Relaxed structures from a DFT study of Ni on Ga's site at the As core of the 30° Shockley partial in GaAs (F-43m)

They can include metastable forms and reference structures, such as a clean host or a free molecule. Learned potentials proposed many of the starting structures, and made any amorphous part.

The defect in the dipole's cell (As288Ga287Ni, charge -3), relaxed in r2SCAN:
576
Lattice="21.4436 -19.6645 0.9696 20.3312 19.6645 -0.8532 0 0 16.0337" pbc="T T T"
As 12.494 9.41 -0.366
Ga 28.723 10.242 -0.283
As 17.18 6.12 -0.195
As 24.145 6.122 -0.154
Ga 19.495 6.931 -0.156
Ga 26.451 6.942 -0.205
As 19.483 9.389 -0.167
As 26.426 9.392 -0.208
Ga 14.825 10.215 -0.24
Ga 21.797 10.205 -0.157
As 14.856 12.679 -0.208
Ga 24.204 3.67 -0.1
As 21.805 12.66 -0.12
Ga 17.187 13.489 -0.133
Ga 24.116 13.482 -0.146
As 24.144 15.933 -0.067
Ga 22.009 0.395 0.043
As 17.254 15.945 -0.045
Ga 19.587 16.778 -0.017
Ga 15.109 0.366 0.054
Ga 26.857 -2.855 0.234
Ga 12.991 -2.829 0.297
As 31.642 -3.58 0.393
Ga 10.732 -6.251 0.472
Ga 31.624 -6.064 0.492
As 10.762 -3.855 0.48
As 8.397 -6.995 0.599
Ga 6.113 -2.891 0.73
Ga 34 -2.804 0.86
As 6.153 -0.428 0.885
Ga 3.925 0.432 0.975
As 41.227 -0.423 1.103
Ga 38.939 0.411 1.162
As 4.231 2.879 1.206
As 34.162 -0.361 1.279
Ga 6.608 3.669 1.256
As 6.647 6.136 1.369
Ga 34.488 3.753 1.506
As 34.527 6.193 1.536
Ga 8.998 6.922 1.537
Ga 11.329 10.254 1.61
As 9.566 -0.609 1.742
As 11.416 2.781 1.65
As 32.188 2.999 1.674
As 13.678 6.117 1.702
Ga 29.905 7.005 1.673
As 29.891 9.441 1.696
Ga 13.719 3.644 1.764
Ga 27.672 3.683 1.849
As 27.619 6.138 1.79
Ga 16 6.932 1.792
As 15.996 9.396 1.778
As 22.959 9.388 1.842
Ga 18.318 10.208 1.834
Ga 25.268 10.207 1.806
As 25.267 12.656 1.839
As 18.414 2.847 1.896
As 25.376 2.857 1.907
Ga 20.721 3.662 1.913
As 20.67 6.118 1.856
Ga 22.98 6.934 1.851
As 18.338 12.667 1.874
Ga 20.659 13.487 1.895
As 23.215 -0.42 2.045
As 30.041 -0.403 1.952
Ga 11.782 0.348 2.001
Ga 25.512 0.404 2.006
As 20.712 15.943 1.981
Ga 23.032 16.776 1.963
As 16.264 -0.426 2.102
Ga 18.55 0.394 2.069
As 18.733 -16.789 2.208
Ga 21.049 -15.961 2.176
As 21.04 -3.687 2.187
Ga 16.397 -2.869 2.223
Ga 23.349 -2.871 2.19
As 21.113 -13.505 2.251
Ga 16.501 -12.666 2.312
Ga 23.438 -12.69 2.26
As 16.504 -10.219 2.333
As 23.455 -10.231 2.288
Ga 18.813 -9.404 2.29
Ga 25.782 -9.419 2.331
As 18.789 -6.954 2.272
As 25.77 -6.959 2.304
Ga 21.099 -6.138 2.256
As 14.11 -3.708 2.302
As 28.051 -3.675 2.282
Ga 30.371 -2.817 2.319
Ga 14.157 -6.146 2.354
Ga 28.094 -6.132 2.375
Ga 9.567 -2.953 2.414
Ga 32.169 0.659 2.375
As 30.45 -10.256 2.481
Ga 11.876 -9.423 2.468
As 11.859 -6.988 2.494
As 32.793 -6.93 2.532
Ga 7.241 -6.186 2.619
As 7.264 -3.751 2.68
Ga 35.134 -6.148 2.754
As 35.191 -3.689 2.843
Ga 7.55 0.388 2.771
Ga 37.548 -2.888 2.938
As 2.833 -0.424 2.983
Ga 0.555 0.418 3.042
As 37.79 -0.434 3.148
Ga 35.508 0.37 3.245
As 7.801 2.821 3.265
As 35.616 2.859 3.46
Ga 10.188 3.564 3.581
As 10.164 6.062 3.582
Ga 33.379 6.997 3.561
As 12.492 9.401 3.642
Ga 31.081 3.852 3.69
As 31.049 6.266 3.68
Ga 12.491 6.917 3.683
Ga 28.737 10.233 3.722
As 14.913 2.838 3.827
As 28.838 2.866 3.84
As 17.179 6.116 3.816
Ga 26.459 6.952 3.8
As 19.485 9.389 3.841
As 26.431 9.402 3.799
Ga 14.822 10.215 3.77
As 14.845 12.682 3.803
As 21.909 2.851 3.927
Ga 17.232 3.654 3.883
Ga 24.208 3.67 3.906
As 24.154 6.125 3.852
Ga 19.498 6.93 3.853
Ga 21.802 10.209 3.85
As 21.818 12.666 3.887
Ga 17.177 13.487 3.881
Ga 24.134 13.491 3.86
As 24.187 15.948 3.937
Ga 22.054 0.398 4.042
Ga 28.909 0.385 3.977
As 17.234 15.944 3.976
Ga 19.564 16.774 3.998
As 19.766 -0.421 4.061
As 26.625 -0.418 4.054
Ga 15.038 0.386 4.075
As 22.188 -16.784 4.175
Ga 17.581 -15.964 4.231
Ga 24.525 -15.96 4.183
As 17.58 -3.696 4.218
As 24.531 -3.693 4.217
Ga 19.875 -2.872 4.185
As 12.72 -0.447 4.169
As 17.643 -13.506 4.297
As 24.592 -13.502 4.269
Ga 19.956 -12.686 4.263
Ga 26.931 -12.694 4.33
As 19.969 -10.23 4.29
Ga 22.287 -9.414 4.288
As 15.33 -6.969 4.34
As 22.268 -6.959 4.269
Ga 17.631 -6.143 4.281
Ga 24.588 -6.147 4.293
Ga 12.946 -2.884 4.298
Ga 26.846 -2.863 4.25
As 13.05 -10.235 4.438
As 26.955 -10.227 4.351
Ga 15.353 -9.41 4.352
As 29.298 -6.929 4.407
As 31.658 -3.578 4.398
Ga 29.29 -9.406 4.456
Ga 10.678 -6.127 4.492
Ga 31.629 -6.063 4.497
As 10.637 -3.661 4.506
As 8.388 -6.989 4.609
Ga 6.182 -2.897 4.727
As 6.416 -0.434 4.834
Ga 34.039 -2.841 4.853
Ga 4.1 0.411 4.947
Ga 32.254 0.654 4.859
As 41.152 -0.425 5.135
Ga 38.867 0.415 5.206
As 4.256 2.872 5.205
As 34.377 -0.427 5.275
Ga 6.617 3.666 5.264
As 6.653 6.134 5.368
Ga 34.51 3.757 5.485
As 34.536 6.196 5.544
As 32.226 2.979 5.638
Ga 9 6.919 5.551
Ga 11.329 10.252 5.619
As 11.38 2.774 5.707
As 13.671 6.102 5.724
Ga 29.901 7.012 5.712
As 29.891 9.446 5.718
Ga 13.717 3.628 5.804
Ga 27.664 3.687 5.827
As 27.615 6.142 5.799
Ga 15.999 6.924 5.806
As 15.993 9.389 5.785
Ga 18.318 10.203 5.842
Ga 25.268 10.202 5.816
As 30.24 -0.346 5.946
As 18.429 2.851 5.909
As 25.37 2.857 5.917
Ga 20.736 3.664 5.922
As 20.675 6.119 5.864
Ga 22.985 6.934 5.856
As 22.958 9.387 5.85
As 25.261 12.65 5.854
As 18.342 12.662 5.878
Ga 20.663 13.485 5.899
Ga 18.585 0.398 6.037
Ga 25.479 0.403 6.046
As 20.72 15.942 5.978
Ga 23.041 16.781 5.958
As 16.299 -0.426 6.054
As 23.195 -0.424 6.074
As 18.717 -16.786 6.222
Ga 21.037 -15.958 6.189
As 21.043 -3.69 6.204
Ga 16.409 -2.875 6.209
Ga 23.35 -2.874 6.203
As 21.106 -13.502 6.262
Ga 16.508 -12.667 6.318
Ga 23.431 -12.682 6.271
As 16.509 -10.223 6.346
As 23.454 -10.224 6.297
Ga 18.817 -9.407 6.302
Ga 25.783 -9.411 6.343
As 18.792 -6.958 6.287
As 25.777 -6.949 6.313
Ga 14.167 -6.159 6.347
Ga 21.101 -6.142 6.269
As 14.121 -3.714 6.286
As 28.073 -3.654 6.286
Ga 30.398 -2.779 6.317
Ga 11.64 0.363 6.255
Ga 11.88 -9.435 6.445
As 11.868 -7 6.442
Ga 28.104 -6.116 6.381
As 30.451 -10.261 6.485
As 32.788 -6.932 6.542
Ga 7.236 -6.204 6.64
Ga 9.54 -3.001 6.637
As 7.234 -3.768 6.724
Ga 35.128 -6.148 6.774
As 35.174 -3.687 6.878
As 2.873 -0.417 6.924
Ga 37.526 -2.878 6.959
Ga 0.587 0.418 6.998
Ga 7.363 0.423 6.964
As 37.703 -0.417 7.204
As 9.532 -0.614 7.279
Ga 35.41 0.448 7.335
As 7.77 2.848 7.295
As 35.599 2.905 7.482
As 10.155 6.074 7.6
Ga 33.373 7.001 7.569
Ga 10.176 3.582 7.654
Ga 31.082 3.734 7.676
As 31.069 6.185 7.679
Ga 12.488 6.922 7.704
As 12.492 9.404 7.651
Ga 28.725 10.234 7.734
As 14.938 2.841 7.849
As 28.81 2.889 7.839
As 17.187 6.126 7.828
Ga 26.453 6.941 7.812
As 26.427 9.391 7.81
Ga 14.825 10.21 7.78
As 14.854 12.675 7.808
Ga 28.996 0.445 7.912
As 21.907 2.849 7.941
Ga 17.245 3.668 7.894
Ga 24.209 3.67 7.916
As 24.147 6.123 7.863
Ga 19.504 6.935 7.862
As 19.485 9.391 7.851
Ga 21.801 10.207 7.86
As 21.807 12.662 7.897
Ga 17.186 13.486 7.884
Ga 24.12 13.482 7.873
As 24.146 15.934 7.948
As 26.698 -0.406 8.033
As 17.252 15.943 7.971
Ga 19.585 16.777 8
As 19.724 -0.418 8.079
Ga 15.21 0.395 8.069
Ga 22.019 0.396 8.058
As 22.197 -16.785 8.174
Ga 17.581 -15.958 8.248
Ga 24.534 -15.962 8.186
As 17.565 -3.69 8.227
As 24.542 -3.685 8.226
Ga 19.863 -2.869 8.192
As 12.962 -0.457 8.159
As 17.641 -13.502 8.311
As 24.594 -13.503 8.269
Ga 19.955 -12.683 8.276
Ga 26.935 -12.703 8.338
As 19.973 -10.228 8.302
Ga 22.29 -9.411 8.3
As 22.275 -6.956 8.279
Ga 17.621 -6.139 8.288
Ga 24.594 -6.141 8.302
Ga 13.001 -2.913 8.31
Ga 26.858 -2.855 8.252
As 13.031 -10.218 8.45
As 26.956 -10.233 8.357
Ga 15.343 -9.41 8.359
As 15.317 -6.966 8.351
As 29.293 -6.931 8.413
As 31.641 -3.579 8.408
Ga 29.289 -9.409 8.462
Ga 10.739 -6.29 8.495
Ga 31.622 -6.063 8.507
As 10.763 -3.887 8.512
As 8.398 -7.002 8.62
Ga 6.116 -2.895 8.75
Ga 33.998 -2.804 8.877
As 6.157 -0.426 8.9
Ga 3.919 0.436 8.993
As 41.222 -0.424 9.119
Ga 38.935 0.412 9.178
As 4.231 2.882 9.224
As 34.161 -0.361 9.297
Ga 6.608 3.669 9.306
As 6.647 6.137 9.387
Ga 34.488 3.753 9.524
As 34.527 6.193 9.555
Ga 8.996 6.928 9.575
Ga 11.328 10.257 9.628
As 11.416 2.788 9.722
As 32.188 2.999 9.692
As 13.681 6.12 9.734
Ga 29.906 7.005 9.691
As 29.893 9.441 9.715
As 9.612 -0.614 9.813
Ga 13.727 3.649 9.823
As 27.619 6.139 9.808
Ga 16.003 6.935 9.82
As 15.996 9.398 9.798
Ga 25.27 10.207 9.824
As 18.422 2.852 9.925
As 25.376 2.858 9.926
Ga 20.729 3.665 9.933
Ga 27.673 3.683 9.866
As 20.673 6.121 9.876
Ga 22.983 6.936 9.868
As 22.96 9.389 9.86
Ga 18.319 10.209 9.854
As 18.339 12.668 9.891
As 25.268 12.656 9.858
Ga 20.66 13.487 9.913
As 30.041 -0.404 9.97
Ga 25.512 0.404 10.024
As 20.712 15.943 9.996
Ga 23.033 16.775 9.982
As 16.273 -0.416 10.134
As 23.215 -0.42 10.064
Ga 18.56 0.4 10.081
As 18.732 -16.789 10.226
Ga 21.047 -15.96 10.194
As 21.041 -3.686 10.208
Ga 16.401 -2.865 10.226
Ga 23.35 -2.871 10.208
Ga 11.833 0.367 10.164
As 21.112 -13.504 10.269
Ga 16.501 -12.666 10.33
Ga 23.437 -12.689 10.28
As 23.455 -10.23 10.307
Ga 18.813 -9.403 10.308
As 18.79 -6.953 10.292
As 25.77 -6.959 10.323
Ga 21.1 -6.138 10.274
As 14.117 -3.704 10.331
As 28.051 -3.675 10.3
Ga 30.371 -2.817 10.336
As 16.504 -10.219 10.354
Ga 25.782 -9.419 10.351
Ga 14.162 -6.144 10.365
Ga 28.094 -6.132 10.392
Ga 32.168 0.659 10.394
As 30.449 -10.253 10.492
Ga 11.879 -9.427 10.487
As 11.867 -6.992 10.521
As 32.792 -6.927 10.546
Ga 9.579 -2.995 10.461
Ga 7.243 -6.189 10.643
As 7.263 -3.752 10.699
Ga 35.134 -6.147 10.771
Ga 7.521 0.412 10.797
As 35.19 -3.688 10.858
Ga 37.547 -2.888 10.955
As 2.833 -0.425 10.999
Ga 0.555 0.418 11.055
As 37.789 -0.434 11.165
Ga 35.507 0.37 11.262
As 7.833 2.829 11.286
As 35.616 2.86 11.478
As 10.166 6.071 11.597
Ga 33.379 7 11.58
Ga 10.245 3.567 11.727
Ga 31.08 3.853 11.707
As 31.049 6.267 11.699
Ga 12.485 6.935 11.714
As 12.494 9.414 11.656
Ga 28.738 10.241 11.74
As 17.18 6.12 11.84
Ga 26.459 6.954 11.818
As 26.432 9.404 11.818
Ga 14.823 10.222 11.79
As 14.847 12.688 11.819
As 14.906 2.839 11.869
As 21.908 2.852 11.948
As 28.837 2.866 11.858
Ga 17.214 3.657 11.906
Ga 24.207 3.671 11.924
As 24.154 6.126 11.871
Ga 19.495 6.932 11.871
As 19.486 9.391 11.859
Ga 21.801 10.209 11.868
As 21.817 12.666 11.904
Ga 17.179 13.49 11.898
Ga 24.133 13.49 11.88
Ga 28.909 0.385 11.995
As 17.236 15.947 11.991
As 24.187 15.945 11.952
Ga 19.567 16.776 12.015
As 19.757 -0.418 12.081
As 26.624 -0.419 12.073
Ga 14.975 0.371 12.095
Ga 22.046 0.399 12.058
As 22.189 -16.784 12.191
Ga 17.58 -15.962 12.249
Ga 24.526 -15.961 12.206
As 17.569 -3.686 12.236
As 24.529 -3.692 12.236
Ga 19.865 -2.868 12.2
As 17.642 -13.504 12.317
As 24.594 -13.502 12.286
Ga 19.955 -12.684 12.282
As 19.968 -10.228 12.31
Ga 22.286 -9.412 12.307
As 22.267 -6.957 12.288
Ga 17.625 -6.132 12.296
Ga 24.587 -6.146 12.311
Ga 26.845 -2.864 12.268
Ga 12.943 -2.787 12.309
Ga 26.935 -12.698 12.356
As 26.957 -10.229 12.368
Ga 15.35 -9.4 12.369
As 15.325 -6.958 12.36
As 29.299 -6.929 12.422
As 31.659 -3.578 12.415
As 12.664 -0.365 12.355
As 13.05 -10.233 12.46
Ga 29.292 -9.406 12.473
Ga 10.681 -6.101 12.511
Ga 31.63 -6.063 12.514
As 10.653 -3.643 12.549
As 8.393 -6.982 12.631
Ga 6.181 -2.897 12.754
Ga 34.04 -2.842 12.87
As 6.414 -0.44 12.852
Ga 32.254 0.654 12.877
Ga 4.106 0.411 12.96
As 41.155 -0.424 13.149
Ga 38.87 0.415 13.221
As 4.26 2.87 13.221
As 34.378 -0.427 13.292
Ga 6.629 3.645 13.292
As 6.663 6.123 13.384
Ga 34.51 3.759 13.502
As 34.535 6.198 13.562
Ga 9.008 6.927 13.568
Ga 11.329 10.257 13.636
As 11.374 2.564 13.72
As 32.226 2.98 13.655
As 13.669 6.105 13.733
Ga 29.9 7.016 13.729
As 29.89 9.45 13.735
Ga 13.601 3.612 13.81
Ga 27.663 3.688 13.845
As 27.614 6.143 13.816
Ga 15.984 6.932 13.823
As 15.997 9.398 13.802
Ga 25.263 10.201 13.833
As 18.419 2.849 13.926
As 25.369 2.857 13.934
Ga 20.723 3.662 13.94
As 20.671 6.117 13.882
Ga 22.98 6.932 13.874
As 22.955 9.384 13.868
Ga 18.319 10.21 13.859
As 25.258 12.646 13.872
As 18.345 12.668 13.895
Ga 20.665 13.49 13.916
As 30.24 -0.346 13.964
As 20.723 15.945 13.995
Ga 23.044 16.783 13.975
As 16.273 -0.415 14.077
As 23.187 -0.423 14.09
Ga 18.555 0.395 14.057
Ga 25.474 0.403 14.062
As 18.718 -16.786 14.239
Ga 21.039 -15.958 14.206
As 21.034 -3.687 14.221
Ga 16.38 -2.859 14.225
Ga 23.343 -2.873 14.22
As 21.108 -13.502 14.278
Ga 16.506 -12.661 14.336
Ga 23.433 -12.682 14.289
As 23.456 -10.224 14.314
Ga 18.813 -9.4 14.319
As 18.786 -6.951 14.304
As 25.778 -6.949 14.33
Ga 21.096 -6.138 14.286
As 14.095 -3.691 14.301
As 28.074 -3.656 14.304
Ga 30.399 -2.78 14.334
Ni 11.561 0.315 14.254
As 16.505 -10.215 14.365
Ga 25.785 -9.411 14.36
Ga 14.157 -6.126 14.362
Ga 28.106 -6.119 14.399
As 30.452 -10.255 14.501
Ga 11.876 -9.421 14.463
As 11.865 -6.988 14.461
As 32.79 -6.927 14.559
Ga 7.228 -6.192 14.657
As 7.239 -3.765 14.746
Ga 9.524 -2.9 14.659
Ga 35.13 -6.145 14.791
As 35.176 -3.685 14.895
As 2.877 -0.416 14.938
Ga 37.528 -2.877 14.976
Ga 0.592 0.418 15.013
Ga 7.427 0.365 14.991
As 9.655 -0.509 15.093
As 37.707 -0.416 15.221
As 7.777 2.822 15.312
Ga 35.413 0.447 15.351
As 35.6 2.905 15.498
Ga 10.198 3.56 15.564
As 10.157 6.07 15.607
Ga 33.371 7.005 15.586
Ga 31.082 3.736 15.692
As 31.068 6.186 15.695
Ga 12.48 6.929 15.7
As 14.909 2.824 15.831
Ga 28.995 0.445 15.928
As 28.81 2.889 15.855
Ga 17.206 3.657 15.902
As 12.859 -0.424 16.011
As 26.696 -0.407 16.048
As 21.902 2.848 15.957
As 19.713 -0.417 16.095
As 22.199 -16.785 16.19
Ga 24.536 -15.965 16.201
As 17.55 -3.683 16.242
As 24.539 -3.684 16.241
Ga 19.85 -2.867 16.21
Ga 17.581 -15.957 16.264
As 17.642 -13.5 16.327
As 24.598 -13.505 16.285
Ga 19.955 -12.682 16.292
Ga 26.941 -12.707 16.348
As 19.972 -10.227 16.317
Ga 22.29 -9.41 16.316
As 22.273 -6.955 16.294
Ga 17.613 -6.13 16.306
Ga 24.593 -6.14 16.317
As 26.958 -10.236 16.373
Ga 15.338 -9.4 16.377
As 15.309 -6.955 16.366
As 29.295 -6.932 16.432
As 13.028 -10.214 16.465
Ga 29.291 -9.41 16.48
